Simulation summary

SiC2N4 in Pn-3m, +2% isotropic strain within the (001) plane; r²SCAN; ΔE vs. the undeformed cell: -0.448 meV/atom; average in-plane stress (tensile positive): -0.200 GPa